copper replacing ruthenium at a Σ5 (310)[001] symmetrical tilt boundary in CsCl-structured RuAl, 1.18 solute atoms per nm² | LAK + Landauer transport (remark: the same calculation in r2SCAN missed its lab check on pure metals' clean boundaries; the solute hardly binds there; the solute's site lies off the boundary plane; may not be converged) | impurity-induced excess boundary resistance (resistance × area) -0.25 fΩ m² | specific resistance 2.32 fΩ m² | mean reflection coefficient for electrons 75.1 % | specific Landauer conductance (per unit area) 0.3234 ×10¹⁵ S/m²
Cl-passivated 2×1 Ge(100) surface with each dimer atom capped by a single Cl, recoil ejection of GeCl from the surface, kick along the outward normal to the group GeCl as a whole, which has 3 Ge-Ge bonds to the surface and whose Ge lies 2.03 Å below the highest atom, 1.28 nm² cell at 0 K | r²SCAN (remark: Bader's method divides the host's own bonds unreliably) | net Bader charge of the kicked germanium atom prior to recoil 0.48 e | average Bader charge on the bonded Ge neighbours prior to recoil 0.15 e
C15 Al2Sc (Fd-3m), (001) top surface, current along [110], single crystal with fully diffuse surfaces | r²SCAN + a Boltzmann size-effect model (remark: not checked against measurements; its bulk resistivity comes from a calculation that missed its lab check) | square-wire resistivity at 295 K and 5 nm linewidth 41.9 micro-ohm cm | square-wire resistivity at 295 K and 10 nm linewidth 28.9 micro-ohm cm | square-wire resistivity at 295 K and 20 nm linewidth 22.2 micro-ohm cm
perovskite (SrTiO3)_4 containing 3 substitutional Ba at Sr positions, lowest arrangement found, (001) film at -2% biaxial strain, space group P4mm | PBEsol (remark: not checked against measurements; for one orientation of the dopants) | minimum Γ-point optical phonon wavenumber (20-atom cell, without LO/TO splitting) 99 1/cm | ω_max(Γ) (optical modes, 20-atom cell, no LO-TO splitting) 802 1/cm
bare Ru(0001) slab, reaction Ru(tmm)(CO)3 → Ru(tmm)(CO)2* + CO* (Ru(tmm)(CO)3 = tricarbonyl(trimethylenemethane)ruthenium) at a full inhibitor layer of benzenethiol (bound by PhSH → C6H5* + S* + ½ H2; 1.9 per nm²), 1.57 nm² cell | r²SCAN+rVV10 (remark: the inhibitors move aside, over an unknown barrier) | smaller reactive Ru-C separation at the transition state 1.98 Å | transition-state Ru-C distance of the reacting pairs, longer of the two 2.76 Å | transition-state Ru–Ru separation at the reaction centre 2.81 Å
gas-phase dissociative electron attachment e⁻ + InMe(nPr) → In(nPr)⁻ + CH3 | ωB97M-V//ωB97X-D3(BJ) (remark: not checked against measurements) | 0 K thermochemical threshold energy 1.02 eV
Mo(110) (clean surface), N atom (bonded to 3 H, and to Mo of the surface) of intact adsorbed NH3, coverage 0.89 per nm² | RPBE ΔSCF on r²SCAN+rVV10 geometries | E_B(N 1s) (E_F = 0, calibrated to one experimental line) 400.08 eV
amorphous InGaZnO4, Ga atom (bonded to 4 O; 3.83 Å from the defect) at an O vacancy holding one H (charge +1; as H on metal; the missing O was bonded to 1 In, 1 Ga and 1 Zn; nearest metals Zn at 2.0 Å, Ga at 2.0 Å, In at 2.5 Å, Ga at 2.7 Å and Ga at 3.1 Å) | r²SCAN (remark: such values missed their lab check; a learned potential made the glass) | ⁷¹Ga quadrupole coupling constant (C_Q) 28.2 MHz | electric field gradient asymmetry parameter 0.42
isolated slab with 3 metal-atom layers built from bulk P42/nmc ZrO2 in the (101) orientation, indexed on a 3.6 × 3.6 × 5.2 Å cell, with 4 H2O taken up on each face per 45 Å² cell | r²SCAN+rVV10 (remark: not checked against measurements) | mean d(M–O_3c) at the surface 2.08 Å | average Bader charge on surface O atoms bonded to 3 cations -1.29 e | mean d(M–O_4c) at the surface 2.25 Å | average Bader charge on surface O atoms bonded to 4 cations -1.33 e | average M–OH bond length for surface OH coordinated to 1 cation 2.13 Å | avg. OH Bader charge (at the surface, bound to 1 cation) -0.70 e
N-doped amorphous In-Zn-O (one N_O, In:Zn = 1:3), at an O site originally bonded to Zn at 1.98 Å, Zn at 2.03 Å, Zn at 2.04 Å, In at 2.06 Å | HSE06 (relaxed in HSE06) (remark: a learned potential made the glass; not checked against measurements, and a related check on crystals missed; one site in one model) | energy change on filling the oxygen vacancy from ½N2 (charge 0 before and -1 after, Fermi level at the conduction band edge, negative if favourable) 1.14 eV | energy change on filling the oxygen vacancy from ½N2 (charge +2 before and -1 after, Fermi level at the conduction band edge, negative if favourable) 1.73 eV
the gas-phase dissociative ionization e⁻ + TeBr → Te + Br⁺ + 2 e⁻ | CCSD(T)//ωB97X-D3(BJ) (remark: not checked against measurements) | 0 K thermochemical threshold energy 13.80 eV
polar orthorhombic (Pca21) HfO2 with Sn on 3.12% of the cation sites and uncompensated vacancies on 1.56% of the O sites, stress-free, one quasi-random Hf31SnO63 cell, single domain, axis 1 the long one and 3 along the polarization as counted from fluorite | r²SCAN (remark: not checked against measurements) | second-order elastic constant C44 91 GPa | second-order elastic constant C55 86 GPa | second-order elastic constant C66 125 GPa
Si–F cleavage reaction of Si(OH)F2-F with OH⁻ in water, 3 further explicit waters, etchant at 1 mol/L, associative path | r²SCAN-D4/SMD//B3LYP-D4 (remark: this method missed its lab check) | ΔG_RC relative to isolated reactants (T = 25 °C) -49.3 kJ/mol | relative Gibbs free energy of TS1 (Si-O bond forming and 2 H transfers, 25 °C, separated reactants set to zero) -8.4 kJ/mol | free energy ΔG of the reaction intermediate referenced to infinitely separated reactants (adduct, 25 °C) -72.7 kJ/mol | Gibbs free energy of TS2 (Si–F bond cleavage) relative to the separated reactants at 25 °C -42.2 kJ/mol | ΔG of the product complex vs. separated reactants (25 °C) -65.9 kJ/mol
hexagonal BN, oxygen dopant on a nitrogen site (ON), at the measured lattice, charge 0, spin 1/2, about Cs symmetry, nucleus: N with 3 B at 1.44 to 1.45 Å, 3.7 Å from the atom with the most spin | HSE06 | ¹⁴N A-tensor eigenvalue of smallest magnitude 0.42 MHz | ¹⁴N principal hyperfine coupling constant (middle by magnitude) 0.43 MHz | largest-magnitude principal value of the ¹⁴N hyperfine tensor 0.70 MHz | core-polarization correction to the ¹⁴N Fermi-contact hyperfine coupling -0.02 MHz
one Hf atom on a substrate-free 1T-PtSe2 single layer with an isolated Se vacancy in the upper atomic plane of Se, where it lands from below | r²SCAN+rVV10 | atoms-in-molecules (AIM) charge on Hf 1.59 e | Hirshfeld spin population of Hf, N↑ − N↓ 0.30 μ_B | total magnetisation 2 μ_B | shortest Hf-Se distance 2.45 Å | shortest Hf-Pt distance 3.06 Å
the aqueous conversion of [MnF4(H2O)2]⁻ (octahedral, quintet) to [MnF4(H2O)]⁻ (square pyramidal, quintet), balanced by liquid water | PBE0-D3(BJ)/SMD//B3LYP-D4 with no outer waters (remark: not checked against measurements) | standard Gibbs energy change at 25 °C -0.5 kJ/mol
amorphous indium-zinc oxide (1:5 In:Zn), O atom (bonded to 2 In and 2 Zn; 3.16 Å from the defect) at an O vacancy (charge 0; the missing O was bonded to 3 In; nearest metals In at 1.8 Å, In at 1.9 Å, In at 2.3 Å, Zn at 3.1 Å and Zn at 3.2 Å) | LAK on r²SCAN geometries (remark: such values missed their lab check; a learned potential made the glass) | NQCC C_Q for ¹⁷O -2.44 MHz
bare TiN(100), reaction [C5H7O2]* + Zr(NMe2)4 → NMe2* + [C5H7O2]Zr(NMe2)3* (Zr(NMe2)4 = tetrakis(dimethylamido)zirconium) at a full inhibitor layer of acetylacetone (enol) (bound by Hacac → C5H7O2* + ½ H2; 3.4 per nm²), 1.78 nm² cell | optB88-vdW//r²SCAN+rVV10 (remark: not checked against measurements; from a constrained structure, not a true saddle; its electronic state is in doubt) | activation energy E_a referenced to the adsorbed state 4.15 eV
In-site-doped InP (F-43m) with 6.1×10²⁰ Cd atoms per cm³ (3.12% of that sublattice), periodic array of neutral dopants, at the undoped r2SCAN+rVV10 lattice, no spin-orbit coupling | r²SCAN (remark: not checked against measurements) | hole–dopant scattering potential (rms matrix element × cell volume) for states 0.53 Å⁻¹ apart and 0.23 eV from the band edge 53 eV Å³
SiOCH, modeled as methylated amorphous SiO2 with 2.8 Si-CH3 and 1.4 OH per nm², reaction O-[C3H9Si]* + Ru(acac)3 → O-Ru(acac)2* + [C3H9Si]acac (Ru(acac)3 = tris(acetylacetonato)ruthenium) at a full inhibitor layer of (dimethylamino)trimethylsilane (bound by SiMe3(NMe2) + H* → SiC3H9* + C2H7N; 0.7 per nm²), 1.45 nm² cell | HSE06-D3(BJ)//r²SCAN+rVV10 (remark: not checked against measurements; a higher saddle may lie on the way; crowded by its periodic images; from a constrained structure, not a true saddle; one patch of a glass that a learned potential made; the slab may have a lower form) | activation energy E_a referenced to the adsorbed state 3.10 eV
the gas-phase dissociative ionization e⁻ + SnH2Cl → SnH2 + Cl⁺ + 2 e⁻ | B2GP-PLYP-D3(BJ)//ωB97X-D3(BJ) (remark: not checked against measurements) | 0 K thermochemical threshold energy 15.68 eV
Ta5Ga3 (I4/mcm, no. 140), r2SCAN structure | HSE06 | average Fermi velocity 3.87 ×10⁵ m/s
otherwise bare NiSi(010) slab (Pnma, with b the smallest lattice parameter) carrying 14.2 H adatoms per nm², 1.13 nm² cell | r²SCAN+rVV10 (remark: a rebuilt layer, which a real surface needn't reach; the starting surface has a lower form) | no. of broken back bonds (whole cell) 4
gas-phase dissociation Si(tBu)F3⁺ → SiF3⁺ + tBu | ωB97M-V//ωB97X-D3(BJ) (remark: not checked against measurements) | dissociation energy at 0 K 3.13 eV
non-crystalline In–Ga–Zn oxide with [In]:[Ga]:[Zn] = 4:2:3, In atom (bonded to 5 O and 1 H; to 5 O without the defect; 2.16 Å from the defect) at an O vacancy holding one H (charge +1; as H on metal; the missing O was bonded to 3 In; nearest metals In at 2.0 Å, In at 2.5 Å, Zn at 2.8 Å, In at 2.9 Å and In at 3.3 Å) | LAK on r²SCAN geometries (remark: such values missed their lab check, which had only other elements; a learned potential made the glass) | ¹¹⁵In nuclear quadrupole coupling constant (C_Q) -333 MHz
wurtzite GaN (P63mc), F on N's site, charge +1, spin 1/2, about Cs symmetry | PBEsol on HSE06 geometries (remark: this charge is never the stable one) | net spin magnetization summed over all F sites 0.12 electrons | net spin magnetization summed over all Ga sites 0.48 electrons | net spin magnetization summed over all N sites 0.39 electrons
hexagonal La2O3, manganese dopant on a lanthanum site (MnLa), net spin 2 μB at charge +4 and 1 μB at charge +3 | DD-r²SCAN (remark: the spin is unsure; may be a broken-symmetry spin state) | mass-weighted displacement ΔQ between charge states +4 and +3 4.14 amu^½ Å | maximum atomic displacement between charge states +4 and +3 0.30 Å
Hf in place of one Si atom 6.1 Å below the Si-terminated CoSi2(111) surface | rev-vdW-DF2 | h_Hf above the clean-surface top atomic plane -6.06 Å | off-center displacement of Hf 0.03 Å | nearest Hf–Co separation 2.42 Å | nearest Hf–Si separation 2.76 Å | QTAIM charge of Hf 1.37 e | maximal displacement magnitude among host atoms 0.23 Å
fluorinated α-Al2O3 (0001) surface with an F coverage of 15.3 nm⁻², reaction Al(NMe2)* + F* + Ga(NMe2)3(g) → Al(NMe2)2* + GaF(NMe2)2(g) at a top Al atom (originally bonded to 3 O and 3 F), 1.37 nm² cell | HSE06-D3(BJ)//r²SCAN+rVV10 (remark: not checked against measurements; a state may be metastable) | ligand uptake energy (negative = exothermic) 1.94 eV
reaction TiCpCl3* → Ti(cyclo[CCHCHCHCH])Cl3* + H* on Si-terminated TiSi(210) (axes b < c < a) | r²SCAN+rVV10//rev-vdW-DF2 (remark: the same calculation in rev-vdW-DF2 missed its lab check; the barrier may be too low, as DFT didn't follow the whole path) | activation energy from the adsorbed reactant 1.12 eV | E_TS relative to the gas-phase reactant -0.96 eV
Ga–As bond cleavage in Ga(OH)2(H2O)-AsH2 (a cluster model of GaAs) by H2SO4 in aqueous solution, 3 further explicit waters, etchant at 1 mol/L, its parts already together, a path on which the metal first binds the new group | ωB97M-V/C-PCM//B3LYP-D4 (remark: this method missed its lab check; includes the metal's uptake of water; the metal may hold too few waters) | ΔG of the product complex vs. separated reactants (25 °C) -43.1 kJ/mol
reactant complex of the gas-phase oxidative addition Ru(cymene) + HI → RuH(cymene)I, triplet; cymene: p-cymene | ωB97X-D3(BJ) (ωB97X-V for some structures) | ΔS(298 K, 1 bar) relative to separated reactants -133.0 J/(mol K)